Simulation summary

[CCSD(T)//PBE0-D3(BJ)] gas-phase reaction Pb(OEt)4 → PbH(OEt)3 + MeCHO (remark: not checked against measurements): activation enthalpy at 298 K (one step) = 181.8 kJ/mol
[PBE0-D3(BJ)] the gas-phase reaction VCl4 + HF → VFCl3 + HCl (remark: not checked against measurements; the barrier from the reactants' complex may be much higher): activation enthalpy at 298 K (one step, from separated reactants) = 39.6 kJ/mol, activation entropy at 298 K and 1 bar (one step, from separated reactants) = -137 J/(mol K)
[ωB97M-V//PBE0-D3(BJ)] gas-phase reaction SnMe3(NHiPr) → SnMe3(NH2) + propene (remark: not checked against measurements): activation enthalpy at 298 K (one step) = 264.7 kJ/mol, Gibbs energy of activation at 298 K and 1 bar (one step) = 266 kJ/mol, Gibbs energy of activation at 500 K and 1 bar (one step) = 266 kJ/mol, Gibbs energy of activation at 700 K and 1 bar (one step) = 267 kJ/mol
[optB88-vdW//PBE0-D3(BJ)] the gas-phase reaction Si2Cl6 → SiCl4 + SiCl2 (remark: the same calculation in ωB97M-V missed its lab check on main-group barriers): activation enthalpy at 298 K (one step) = 172.7 kJ/mol
[PBE0-D3(BJ)] gas-phase reaction MoEt6 + NH3 → MoEt5(NH2) + C2H6 (remark: not checked against measurements; the barrier from the reactants' complex may be much higher): activation enthalpy at 298 K (one step, from separated reactants) = 88.5 kJ/mol, activation entropy at 298 K and 1 bar (one step, from separated reactants) = -155 J/(mol K)
[CCSD(T)//ωB97X-D3(BJ)] gas-phase NH3 oxidative addition at (TMM)Ru(CO)2 forming (TMM)RuH(NH2)(CO)2, tmm: trimethylenemethane (remark: the same calculation in ωB97M-V missed its lab check on activation energies; its basis overbinds saddles with such heavy atoms, so the barrier is probably too low): activation enthalpy at 298 K (from separated reactants, singlet path) = 78.5 kJ/mol
[PBE0-D3(BJ)] gas-phase reaction HfCp2Cl2 + NH3 → HfCpCl2(NH2) + CpH (remark: not checked against measurements; the barrier from the reactants' complex may be much higher): activation enthalpy at 298 K (one step, from separated reactants) = 116.2 kJ/mol, activation entropy at 298 K and 1 bar (one step, from separated reactants) = -145 J/(mol K)
[PBE0-D3(BJ)] the gas-phase reaction Ti(NEt2)4 + H2O → Ti(NEt2)3(OH) + HNEt2 (remark: not checked against measurements; the barrier from the reactants' complex may be much higher): activation enthalpy at 298 K (one step, from separated reactants) = 0.2 kJ/mol, activation entropy at 298 K and 1 bar (one step, from separated reactants) = -193 J/(mol K)
[ωB97M-V//ωB97X-D3(BJ)] gas-phase oxidative addition Rh(Me-amd)(CO)2 + H2 → RhH2(Me-amd)(CO)2, Me-amd: N,N'-dimethylacetamidinate (remark: this method missed its lab check on activation energies): activation enthalpy at 298 K (from separated reactants, singlet path) = 73.7 kJ/mol
[r²SCAN-D4//ωB97X-D3(BJ)] gas-phase silylation TiCpCl3 + SiH4 → Ti(SiH3)CpCl2 + HCl (remark: not checked against measurements): activation enthalpy at 298 K (from separated reactants, singlet path) = 182.0 kJ/mol
[r²SCAN-D4//PBE0-D3(BJ)] gas-phase reaction Al(CH3CH(CH2)CH3)2(acac) → AlH(CH3CH(CH2)CH3)(acac) + CH3C(CH2)CH3, acac: acetylacetonate (remark: the same calculation in ωB97M-V missed its lab check on main-group barriers): activation enthalpy at 298 K (one step) = 183.6 kJ/mol
[r²SCAN-D4//PBE0-D3(BJ)] the gas-phase reaction Ge(iPr)4 → GeH(iPr)3 + propene (remark: not checked against measurements): activation enthalpy at 298 K (one step) = 355.0 kJ/mol
[ωB97M(2)//PBE0-D3(BJ)] gas-phase reaction Ti(NMe2)3(NiPr2) → Ti(NHiPr)(NMe2)3 + propene (remark: not checked against measurements): activation enthalpy at 298 K (one step) = 282.2 kJ/mol
[ωB97M-V//PBE0-D3(BJ)] gas-phase reaction YH3 + H2O → YH2(OH) + H2 (remark: not checked against measurements; the reactants first form a complex; the barrier from the reactants' complex may be much higher): activation enthalpy at 298 K (one step, from separated reactants) = -108.7 kJ/mol, Gibbs energy of activation at 298 K and 1 bar (one step, from separated reactants) = -69 kJ/mol, Gibbs energy of activation at 500 K and 1 bar (one step, from separated reactants) = -42 kJ/mol, Gibbs energy of activation at 700 K and 1 bar (one step, from separated reactants) = -15 kJ/mol
[ωB97M-V//ωB97X-D3(BJ)] addition WOF4(g) + SiH4(g) → W(SiH3)(OH)F4(g) (remark: not checked against measurements): activation enthalpy at 298 K (from separated reactants, singlet path) = 209.7 kJ/mol
[PBE0-D3(BJ)//ωB97X-D3(BJ)] protolytic elimination of HCl from SiCl4 + HCOOH to form SiCl3OCHO in the gas phase (remark: the same calculation in ωB97M-V missed its lab check on activation energies): activation enthalpy at 298 K (from separated reactants, singlet path) = 67.8 kJ/mol
[ωB97M-V//ωB97X-D3(BJ)] the gas-phase protolysis NbF5 + HCl → NbClF4 + HF (remark: this method missed its lab check on activation energies; the saddle lies below the separated products): activation enthalpy at 298 K (from separated reactants, singlet path) = 25.7 kJ/mol
[ωB97M-V//ωB97X-D3(BJ)] gas-phase ligand exchange MoO2(acac)2 + AlH3 → MoH(O)2(acac) + AlH2(acac), acac: acetylacetonate (remark: not checked against measurements): activation enthalpy at 298 K (from separated reactants, singlet path) = -68.4 kJ/mol
[r²SCAN-D4//ωB97X-D3(BJ)] gas-phase reaction MoCl5 + cyclo[OSiH2OSiH2] → Mo(OSiH2OSiH2Cl)Cl4, second reactant: a molecular model of a siloxane ring of two Si; surface modeled: silica (remark: not checked against measurements): activation enthalpy at 298 K (from separated reactants, doublet path) = -39.3 kJ/mol
[r²SCAN-D4//PBE0-D3(BJ)] gas-phase reaction MoOBr3 + NH3 → MoOBr2(NH2) + HBr (remark: not checked against measurements; the saddle lies below the separated products; the barrier from the reactants' complex may be much higher): activation enthalpy at 298 K (one step, from separated reactants) = 48.1 kJ/mol
[PBE0-D3(BJ)] gas-phase reaction Al(CH3)2Br → Al(CH2)Br + CH4 (remark: the same calculation in ωB97M-V missed its lab check on main-group barriers): activation enthalpy at 298 K (one step) = 324.2 kJ/mol, activation entropy at 298 K and 1 bar (one step) = -10 J/(mol K)
[r²SCAN-D4//PBE0-D3(BJ)] gas-phase reaction S(NEt2)2 → SH(NEt2) + EtN=CHMe (remark: not checked against measurements): activation enthalpy at 298 K (one step) = 169.4 kJ/mol
[r²SCAN-D4//PBE0-D3(BJ)] gas-phase reaction SiPh(OMe)3 + H2O → SiPh(OH)(OMe)2 + MeOH (remark: not checked against measurements; the barrier from the reactants' complex may be much higher): activation enthalpy at 298 K (one step, from separated reactants) = 82.2 kJ/mol
[PW6B95-D3(BJ)//ωB97X-D3(BJ)] gas-phase abstraction reaction of SiHCl3 with SiH3 to give SiHCl2 and SiH3Cl (remark: the same calculation in ωB97M-V missed its lab check on activation energies): activation enthalpy at 298 K (from separated reactants, doublet path) = 60.7 kJ/mol
[r²SCAN-D4//PBE0-D3(BJ)] the gas-phase reaction SiMe3(NMe2) + HF → SiMe3F + HNMe2 (remark: not checked against measurements; the barrier from the reactants' complex may be much higher): activation enthalpy at 298 K (one step, from separated reactants) = 1.9 kJ/mol
[r²SCAN-D4//ωB97X-D3(BJ)] exchange reaction VOCl3(g) + Si2H6(g) → VH(O)Cl2(g) + SiH3SiH2Cl(g) (remark: not checked against measurements): activation enthalpy at 298 K (from separated reactants, singlet path) = 95.2 kJ/mol
[RPBE//PBE0-D3(BJ)] gas-phase reaction cyclo[CH2CH2CH2CH2CH2CH2CHCH] → cyclo[CH2CH2CH2CH2CHCHCHCH] + H2 (remark: the same calculation in ωB97M-V missed its lab check on main-group barriers): activation enthalpy at 298 K (one step) = 230.4 kJ/mol
[PBE0-D3(BJ)//ωB97M-V] gas-phase reaction TiCl3(StBu) → TiCl3(SH) + Me2C=CH2 (remark: not checked against measurements; a lower saddle may have been missed): activation enthalpy at 298 K (one step) = 143.8 kJ/mol
[PBE0-D3(BJ)] the gas-phase reaction Sc(OtBu)3 → Sc(OH)(OtBu)2 + Me2C=CH2 (remark: not checked against measurements): activation enthalpy at 298 K (one step) = 259.6 kJ/mol, activation entropy at 298 K and 1 bar (one step) = -15 J/(mol K)
[PW6B95-D3(BJ)//ωB97X-D3(BJ)] gas-phase abstraction Ru(cymene)(tmm) + H → Ru(cyclo[C(CH(CH3)2)CHCHC(CH2)CHCH])(tmm) + H2, cymene: p-cymene, tmm: trimethylenemethane (remark: the same calculation in ωB97M-V missed its lab check on activation energies): activation enthalpy at 298 K (from separated reactants, doublet path) = 14.1 kJ/mol
[ωB97M-V//ωB97X-D3(BJ)] gas-phase reaction MoH2Cp2 + Si(NH2)4 → MoH2(NHSi(NH2)3)Cp + CpH, second reactant: a molecular model of an amino group; surface modeled: silicon nitride (remark: not checked against measurements; another of the model's groups binds in the highest saddle, which may lie too low): activation enthalpy at 298 K (from separated reactants, singlet path) = 171.1 kJ/mol
[ωB97M(2)//PBE0-D3(BJ)] gas-phase reaction Sn(iPr)(NMe2)3 + H2O → Sn(NMe2)3(OH) + C3H8 (remark: not checked against measurements; the barrier from the reactants' complex may be much higher): activation enthalpy at 298 K (one step, from separated reactants) = 142.7 kJ/mol